Calculated properties

Compound	System	Method	Remark	Result
CH3CH2I* dissociation to C2H5* + I* on N(CH3)2/Mo(110) with 4.5 N(CH3)2 species/nm²	in-plane cell area 1.12 nm²	RPBE//rev-vdW-DF2	the layer rearranges into a higher form than its reference, and a lower one may exist; the barrier may be too low, as DFT didn't follow the whole path	reverse Ea relative to isolated adsorbed products 0.79 eV
H2O(ads) → OH(ads) + H(ads) on WSi2(112) (tetragonal, Si termination, O precoverage 14.5 nm⁻²)	in-plane cell area 1.24 nm²	RPBE//rev-vdW-DF2	the surface itself rearranges; the layer rearranges into a lower form than its reference; the layer rearranges into a higher form than its reference, and a lower one may exist; the layer has a lower arrangement that the search missed; may include a further rebuilding of the surface; only an estimate, as no saddle converged	reverse Ea relative to isolated adsorbed products 2.52 eV
elementary step SiHCl3* → SiHCl2* + Cl* on CoSi(100) (Co/Si termination) precovered with 1.9 ethylcyclopentadienyl (EtCp) per nm²	in-plane cell area 1.56 nm²	r2SCAN+rVV10//rev-vdW-DF2	the same calculation in rev-vdW-DF2 missed its lab check on clean surfaces' barriers; DFT didn't follow the whole path; the slab's lower magnetic state isn't used	reverse Ea relative to isolated adsorbed products 1.59 eV
elementary step SiH2Cl2* → SiHCl2* + H* on the Si-terminated (10-12) surface of NbSi2 at a preadsorbed Si coverage of 13.7 nm⁻²	in-plane cell area 1.53 nm²	rev-vdW-DF2	this method missed its lab check on clean surfaces' barriers; the surface itself rearranges; the layer has a lower arrangement that the search missed	reverse Ea relative to isolated adsorbed products 1.48 eV
reaction Si2H6* → 2 SiH3* on Ni-terminated δ-Ni2Si(100) (axes b < a < c) precovered with 2.9 CH2CHCH2 per nm²	in-plane cell area 1.05 nm²	rev-vdW-DF2	this method missed its lab check on clean surfaces' barriers; the layer rearranges into a higher form than its reference, and a lower one may exist; only an estimate, as no saddle converged	reverse Ea relative to isolated adsorbed products 1.27 eV; ETS relative to the gas-phase reactant -1.04 eV
SiH2I2(ads) → SiH2I(ads) + I(ads) on MoSi2(112) (tetragonal, Si termination, F precoverage 14.5 nm⁻²)	in-plane cell area 1.24 nm²	optB88-vdW//rev-vdW-DF2	the same calculation in rev-vdW-DF2 missed its lab check on clean surfaces' barriers; the surface itself rearranges; the layer rearranges into a higher form than its reference, and a lower one may exist; the layer has a lower arrangement that the search missed; may include a further rebuilding of the surface; only an estimate, as no saddle converged	reverse Ea relative to isolated adsorbed products 4.40 eV
decomposition of *AlH(CH3)2 to *AlH(CH3) and *CH3 over Al-terminated θ-CuAl2(001) already covered by 6.8 I adatoms per nm²	in-plane cell area 1.46 nm²	RPBE//rev-vdW-DF2	the surface itself rearranges	reverse Ea relative to isolated adsorbed products 1.12 eV; ETS relative to the gas-phase reactant 1.22 eV
SiH3Cl* ⟶ SiH2Cl* + H* on a 5.1 nm⁻² F-precovered, Si-terminated IrSi(011) surface (b < a < c)	in-plane cell area 1.57 nm²	r2SCAN+rVV10//rev-vdW-DF2	the same calculation in rev-vdW-DF2 missed its lab check on clean surfaces' barriers	reverse Ea relative to isolated adsorbed products 1.55 eV
surface reaction CH3CH2OH(ads) + F(ads) → CH3CH2O(ads) + HF(ads) on Ru(0001) bearing 11.8 preadsorbed F per nm²	in-plane cell area 1.02 nm²	optB88-vdW//rev-vdW-DF2	the same calculation in rev-vdW-DF2 missed its lab check on clean surfaces' barriers; an adsorbed state may be short-lived	reverse Ea relative to isolated adsorbed products 1.32 eV
cleavage of C2H2* into CHC* and H* on CsCl-structured RuSi(110) with Ru/Si termination and 14.4 preadsorbed Si per nm²	in-plane cell area 0.97 nm²	rev-vdW-DF2	this method missed its lab check on clean surfaces' barriers; an adsorbed state may be short-lived; the surface itself rearranges; the barrier may be too high, as the path starts above the reactants' lowest state; the barrier may be too low, as DFT didn't follow the whole path	reverse Ea relative to isolated adsorbed products 1.08 eV
the reaction SiCl2* → SiCl* + Cl* on Si-terminated Mo3Si(110) precovered with 14.8 Si per nm²	1.35 nm² cell	optB88-vdW//rev-vdW-DF2	the same calculation in rev-vdW-DF2 missed its lab check on clean surfaces' barriers; the surface itself rearranges; the layer rearranges into a higher form than its reference, and a lower one may exist; the layer has a lower arrangement that the search missed	reverse Ea relative to isolated adsorbed products 0.72 eV
Si3H8* dissociating to SiH3SiHSiH3* + H* on Ni/Si-terminated NiSi(111) at 1.3 iPr-amd/nm²	1.54 nm² cell, iPr-amd: N,N'-diisopropylacetamidinate	optB88-vdW//rev-vdW-DF2	the same calculation in rev-vdW-DF2 missed its lab check on clean surfaces' barriers; an adsorbed state may be short-lived; a lower path, on which other bonds change too, may exist	reverse Ea relative to isolated adsorbed products 1.66 eV